PBE+D3(BJ) run on V2CO2 in I-4m2, ultrathin sheet, 1-layer-thick film finished: near-Fermi-level density of states (DOS, window half-width ≈ 0.2 eV) = 0.771 states/eV per atom, spin polarization around the Fermi energy = 47.80 %, maximum site-projected spin moment = 0.399 μB
r2SCAN+D3(BJ)-ATM run on GaThSi in I-4m2, (100) facet, 4.2 Å thick film (remark: doubtful) finished: near-Fermi-level density of states (DOS, window half-width ≈ 0.2 eV) = 0.249 states/eV per atom
PBE+D3(BJ) run on IrAsI in P3m1, ultrathin sheet, 4-layer slab finished: near-Fermi-level density of states (DOS, window half-width ≈ 0.2 eV) = 0.537 states/eV per atom
LDA run on fcc lanthanum in Fm-3m finished: near-Fermi-level density of states (DOS, window half-width ≈ 0.2 eV) = 1.714 states/eV per atom, Fermi-surface average of v_F = 4.270 10⁵ m/s
PBEsol run on MoTiN2 in P-3m1, (10-10) facet, 7.4 Å thick film finished: near-Fermi-level density of states (DOS, window half-width ≈ 0.2 eV) = 0.578 states/eV per atom
r2SCAN run on In2Ni3Sb2 in Cm, (010) facet, 10.2 Å thick film finished: near-Fermi-level density of states (DOS, window half-width ≈ 0.2 eV) = 0.563 states/eV per atom
PBEsol run on Ga2NAs in P3m1 finished: near-Fermi-level density of states (DOS, window half-width ≈ 0.2 eV) = 0.135 states/eV per atom
LDA run on PdMnTe2 in P-3m1, (10-10) facet, 7.1 Å thick film finished: near-Fermi-level density of states (DOS, window half-width ≈ 0.2 eV) = 0.595 states/eV per atom, spin polarization around the Fermi energy = 18.06 %, maximum site-projected spin moment = 3.669 μB